Simulation summary

We ran PBEsol on the fcc Ir Σ9 (221)[1-10] symmetrical tilt grain boundary containing Co (solute concentration per unit boundary area: 1.13 nm⁻²) (remark: the same calculation in r2SCAN missed its lab check) and found that its segregation energy from its most stable site in bulk Ir (negative if bound) (most stable site) is -0.04 eV.